[TASK on r2SCAN+rVV10 geometries] IrO2/o-HfO2/IrO2 stack in short circuit ((001)-oriented Pca2_1 film, O-terminated (100) electrodes), 8 cation planes thick, rutile IrO2 strained to fit the film, abrupt single-domain model, polarization counted from cubic fluorite (remark: the same calculation in r2SCAN+rVV10 missed its lab check; the electrode is strained by up to 5.1%; includes any change in the interface's bonding): change in the electron barrier on polarization switching (pointing away from the electrode minus toward it) = 2.09 eV
[PBEsol on r2SCAN+rVV10 geometries] tetragonal PbTiO3(001) thin film (space group P4mm) with platinum (001) top and bottom electrodes shorted together, 17 cation planes thick, ending in PbO, fcc Pt strained to fit the film, abrupt single-domain model, with Ca in place of all the outermost cations at its top interface, at the top electrode (remark: the same calculation in r2SCAN+rVV10 missed its lab check; carriers spilled into the film in r2SCAN+rVV10, so barriers and fields reflect a pinned band edge, not the interface; includes any change in the interface's bonding): change in the electron barrier on polarization switching (pointing away from the electrode minus toward it) = 1.62 eV
[r2SCAN+rVV10] short-circuited ZrB2(0001)/Al0.75Sc0.25N(0001)/ZrB2(0001) capacitor with a wurtzite film and Zr-terminated electrodes, t = 8 cation layers, ordered zigzag chains of minority cations, ZrB2 (AlB2 type) strained to film, monodomain, abrupt interfaces (remark: this method missed its lab check; carriers spilled into the film in r2SCAN+rVV10, so barriers and fields reflect a pinned band edge, not the interface; includes any change in the interface's bonding): change in the electron barrier on polarization switching (pointing away from the electrode minus toward it) = -1.99 eV, change in the electron barrier on polarization switching (pointing away from the electrode minus toward it, scaled to a thick film) = -1.79 eV, effective screening length = -0.068 Å
[TASK on r2SCAN+rVV10 geometries] MFM capacitor at V = 0 (film: Pca21 HfO2 (001), both electrodes: Mo (110)), 8 cation layers in the film, Mo (bcc, Im-3m) strained to the film's in-plane lattice, sharp-interface monodomain model, P defined with respect to cubic fluorite (remark: the same calculation in r2SCAN+rVV10 missed its lab check; includes any change in the interface's bonding): change in the electron barrier on polarization switching (pointing away from the electrode minus toward it) = -0.26 eV
[RPBE on r2SCAN+rVV10 geometries] MFM capacitor at V = 0 (film: Pca21 Hf0.5Zr0.5O2 (001), both electrodes: Mo (110)), 8 cation planes thick, ordered alloy, bcc Mo strained to fit the film, abrupt single-domain model, polarization counted from cubic fluorite, with 1/2 H added for each outermost cation at its top interface, at the top electrode (remark: the same calculation in r2SCAN+rVV10 missed its lab check; includes any change in the interface's bonding): change in the electron barrier on polarization switching (pointing away from the electrode minus toward it) = -0.24 eV
[LDA on r2SCAN+rVV10 geometries] a shorted capacitor of tetragonal (P4mm) BaTiO3 (001) between SrO-ended SrRuO3(001) electrodes, 13 cation planes thick, ending in TiO2, cubic perovskite SrRuO3 strained to fit the film, abrupt single-domain model (remark: the same calculation in r2SCAN+rVV10 missed its lab check; a band edge may be pinned at the Fermi level; includes any change in the interface's bonding): change in the electron barrier on polarization switching (pointing away from the electrode minus toward it) = 0.49 eV
[r2SCAN+rVV10] a shorted capacitor of tetragonal (P4mm) BaTiO3 (001) between Pd(001) electrodes, 17 cation planes thick, ending in TiO2, fcc Pd strained to fit the film, abrupt single-domain model (remark: this method missed its lab check; carriers spilled into the film in r2SCAN+rVV10, so barriers and fields reflect a pinned band edge, not the interface; includes any change in the interface's bonding): change in the electron barrier on polarization switching (pointing away from the electrode minus toward it) = 0.65 eV, change in the electron barrier on polarization switching (pointing away from the electrode minus toward it, scaled to a thick film) = 0.89 eV, effective screening length = 0.115 Å
[PBEsol on r2SCAN+rVV10 geometries] wurtzite AlN(0001) thin-film capacitor with its top and bottom Au(111) electrodes shorted together, ferroelectric: 8 cation layers, single domain, electrodes: FCC Au strained to the ferroelectric, interfaces: abrupt (remark: the same calculation in r2SCAN+rVV10 missed its lab check; the electrode is strained by up to 6.6%; includes any change in the interface's bonding): change in the electron barrier on polarization switching (pointing away from the electrode minus toward it) = 1.05 eV
[PBEsol with a finer k-mesh on r2SCAN+rVV10 geometries] MFM capacitor at V = 0 (film: Pca21 Hf0.5Zr0.5O2 (111), both electrodes: Ru (0001)), 6 cation planes thick, ordered alloy, hcp Ru strained to fit the film, abrupt single-domain model, polarization counted from cubic fluorite, with 1/2 O removed and 1/2 N added for each outermost cation at its top interface, at the bottom electrode (remark: the same calculation in r2SCAN+rVV10 missed its lab check; includes any change in the interface's bonding): change in the electron barrier on polarization switching (pointing away from the electrode minus toward it) = -0.23 eV
[RPBE on r2SCAN+rVV10 geometries] a shorted capacitor of wurtzite AlN (0001) between Co-ended CoSi2(001) electrodes, 8 cation planes thick, fluorite-type CoSi2 strained to fit the film, abrupt single-domain model (remark: the same calculation in r2SCAN+rVV10 missed its lab check; an electrode reconstructed; includes any change in the interface's bonding): change in the electron barrier on polarization switching (pointing away from the electrode minus toward it) = 1.30 eV
[LDA on r2SCAN+rVV10 geometries] a shorted capacitor of tetragonal (P4mm) PbTiO3 (001) between Rh-ended RhAl(001) electrodes, 17 cation planes thick, ending in TiO2, CsCl-type RhAl strained to fit the film, abrupt single-domain model (remark: the same calculation in r2SCAN+rVV10 missed its lab check; the electrode is strained by up to 7.8%; carriers spilled into the film in r2SCAN+rVV10, so barriers and fields reflect a pinned band edge, not the interface; includes any change in the interface's bonding): change in the electron barrier on polarization switching (pointing away from the electrode minus toward it) = 0.91 eV
[PBEsol with a finer k-mesh on r2SCAN+rVV10 geometries] VN/o-HfO2/VN stack in short circuit ((001)-oriented Pca2_1 film, N-terminated (111) electrodes), 8-cation-layer film, NaCl-type VN coherently strained to it, single domain, atomically abrupt interfaces, cubic fluorite as the polarization reference (remark: the same calculation in r2SCAN+rVV10 missed its lab check; an electrode reconstructed; includes any change in the interface's bonding): change in the electron barrier on polarization switching (pointing away from the electrode minus toward it) = -1.45 eV
[PBEsol with a finer k-mesh on r2SCAN+rVV10 geometries] tetragonal PbTiO3(001) thin film (space group P4mm) with rhodium (001) top and bottom electrodes shorted together, 17 cation planes thick, ending in PbO, fcc Rh strained to fit the film, abrupt single-domain model (remark: the same calculation in r2SCAN+rVV10 missed its lab check; includes any change in the interface's bonding): change in the electron barrier on polarization switching (pointing away from the electrode minus toward it) = 0.20 eV
[LDA on r2SCAN+rVV10 geometries] wurtzite AlN(0001) thin-film capacitor with its top and bottom Ni(111) electrodes shorted together, ferroelectric: 8 cation layers, single domain, electrodes: FCC Ni strained to the ferroelectric, interfaces: abrupt (remark: the same calculation in r2SCAN+rVV10 missed its lab check; includes any change in the interface's bonding): change in the electron barrier on polarization switching (pointing away from the electrode minus toward it) = -0.20 eV
[PBEsol on r2SCAN+rVV10 geometries] shorted SrIrO3(001)/BaTiO3(001)/SrIrO3(001) MFM stack (tetragonal P4mm ferroelectric, IrO2 electrode termination), ferroelectric thickness 17 cation layers, BaO terminal planes, cubic perovskite SrIrO3 contacts strained to match the film, ideally abrupt interfaces, one domain (remark: the same calculation in r2SCAN+rVV10 missed its lab check; a band edge is near the Fermi level in r2SCAN+rVV10, so carriers may spill into the film; includes any change in the interface's bonding): change in the electron barrier on polarization switching (pointing away from the electrode minus toward it) = 0.70 eV
[r2SCAN+rVV10] Zr(0001)/w-GaN(0001)/Zr(0001) junction in short circuit, 8 cation planes thick, hcp Zr strained to fit the film, single domain (remark: this method missed its lab check; an electrode reconstructed; an interface reacted; includes any change in the interface's bonding): change in the electron barrier on polarization switching (pointing away from the electrode minus toward it) = -1.32 eV, change in the electron barrier on polarization switching (pointing away from the electrode minus toward it, scaled to a thick film) = -1.25 eV, effective screening length = -0.041 Å
[PBEsol with a finer k-mesh on r2SCAN+rVV10 geometries] MFM capacitor at V = 0 (film: Pca21 Hf0.5Zr0.5O2 (001), both electrodes: W (110)), 8 cation planes thick, ordered alloy, bcc W strained to fit the film, abrupt single-domain model, polarization counted from cubic fluorite, with 1/2 O removed and 1/2 F added for each outermost cation at its top interface, at the bottom electrode (remark: the same calculation in r2SCAN+rVV10 missed its lab check; includes any change in the interface's bonding): change in the electron barrier on polarization switching (pointing away from the electrode minus toward it) = -0.22 eV
[RPBE on r2SCAN+rVV10 geometries] MFM capacitor at V = 0 (film: Pca21 Hf0.5Zr0.5O2 (001), both electrodes: Ag (111)), idealized single-domain stack with sharp interfaces, ordered alloy film of 8 cation planes, its in-plane lattice imposed on cubic close-packed Ag, polarization taken as the change from cubic fluorite (remark: the same calculation in r2SCAN+rVV10 missed its lab check; includes any change in the interface's bonding): change in the electron barrier on polarization switching (pointing away from the electrode minus toward it) = -0.17 eV
[PBEsol with a finer k-mesh on r2SCAN+rVV10 geometries] a shorted capacitor of wurtzite Al0.86Sc0.14N (0001) between Mo(111) electrodes, 8 cation planes thick, ordered alloy with zigzag chains of the rarer cation, bcc Mo strained to fit the film, abrupt single-domain model (remark: the same calculation in r2SCAN+rVV10 missed its lab check; the electrode is strained by up to 5.8%; includes any change in the interface's bonding): change in the electron barrier on polarization switching (pointing away from the electrode minus toward it) = 0.25 eV
[PBEsol with a finer k-mesh on r2SCAN+rVV10 geometries] TiN/o-Hf0.5Zr0.5O2/TiN stack in short circuit ((001)-oriented Pca2_1 film, Ti-terminated (111) electrodes), 8 cation planes thick, ordered alloy, rock-salt TiN strained to fit the film, abrupt single-domain model, polarization counted from cubic fluorite, with 1/2 F added for each outermost cation at its top interface, at the bottom electrode (remark: the same calculation in r2SCAN+rVV10 missed its lab check; sensitive to spin; includes any change in the interface's bonding): change in the electron barrier on polarization switching (pointing away from the electrode minus toward it) = 0.30 eV
[r2SCAN+rVV10] short-circuited TiC(111)/AlN(0001)/TiC(111) capacitor with a wurtzite film and Ti-terminated electrodes, sharp-interface monodomain model, 8 cation planes, TiC (NaCl prototype, Fm-3m) strained to the film's in-plane cell (remark: this method missed its lab check; includes any change in the interface's bonding): change in the electron barrier on polarization switching (pointing away from the electrode minus toward it) = -0.82 eV, change in the electron barrier on polarization switching (pointing away from the electrode minus toward it, scaled to a thick film) = -0.79 eV, effective screening length = -0.026 Å
[PBEsol on r2SCAN+rVV10 geometries] a shorted capacitor of polar (Pca21) Hf0.5Zr0.5O2 (001) between Si-ended WSi2(001) electrodes, 8 cation planes thick, ordered alloy, tetragonal WSi2 strained to fit the film, abrupt single-domain model, polarization counted from cubic fluorite (remark: the same calculation in r2SCAN+rVV10 missed its lab check; includes any change in the interface's bonding): change in the electron barrier on polarization switching (pointing away from the electrode minus toward it) = -0.55 eV
[PBEsol on r2SCAN+rVV10 geometries] short-circuited ZrN(111)/Al0.75Sc0.25N(0001)/ZrN(111) capacitor with a wurtzite film and N-terminated electrodes, t = 8 cation layers, cation-ordered alloy (minority species in zigzag chains), ZrN (B1) strained to lattice-match the film, monodomain state (remark: the same calculation in r2SCAN+rVV10 missed its lab check; an electrode reconstructed; an interface reacted; includes any change in the interface's bonding): change in the electron barrier on polarization switching (pointing away from the electrode minus toward it) = 0.50 eV
[RPBE on r2SCAN+rVV10 geometries] Co(0001)/w-GaN(0001)/Co(0001) junction in short circuit, 8 cation planes thick, hcp Co strained to fit the film, abrupt single-domain model (remark: the same calculation in r2SCAN+rVV10 missed its lab check; an electrode reconstructed; includes any change in the interface's bonding): change in the electron barrier on polarization switching (pointing away from the electrode minus toward it) = -0.47 eV